Simulation summary

We ran Meep, on r2SCAN+rVV10 with the gap of HSE06 on La5YO6Te3 [Imm2] (gap: HSE06, wavelength: 201, period: 100, width: 30, height: 150) and found that its wire-grid polarisation extinction ratio for 201 nm light is 43.9 dB and its wire grid polarizer transmission (201 nm) is 29 %.